Task: estimate the PBEsol ΔSCF on r2SCAN+rVV10 geometries result for a surface Zn atom (bonded to H and 3 O; level with the adsorbate-free surface's top heavy atom) beside reacted Si2H6 (split into H4Si2 (on O and Zn) and 2 × H (on Zn)) on unfunctionalized (10-10) face of ZnO in the wurtzite structure (surface concentration Γ = 0.75 nm⁻²) (remark: its lab check passed, but had no case like this; its calibration, in a metal, may not carry over; other products may be lower).
Answer: core-level Zn 2p3/2 binding energy (from the vacuum level of the adsorbate-free surface, calibrated to one measured line) 1026.40 eV